Computed values

crystal & space group & method & lowest Γ-point phonon frequency excluding acoustic modes (imaginary reported as negative) [1/cm] \\
\hline
InAl$_{3}$As$_{4}$ & Pmm2 & SevenNet-l3i5 (machine-learned potential) & 62.48 \\
BaBiO$_{2}$I & I4mm & AM05 & 49.82 \\